Calculated properties

| crystal | case | method | remark | shortest C–H bond length [Å] | longest C–H bond length [Å] | bond distance R(C–C) [Å] | height h above the top non-H atom of the adsorbate-free slab [Å] |
|---|---|---|---|---|---|---|---|
| dehydrated amorphous SiO2 with strained, exposed Si sites and 1.4 free OH/nm² | C atom (bonded to 3 H and C) of intact adsorbed MeCHO, θ = 0.69 nm⁻² | r²SCAN+rVV10 | one small patch, and a learned potential made the glass; the surface is metastable, as it has a lower form; at best metastable, as a reacted form is lower | 1.09 | 1.10 | 1.46 | 0.5 |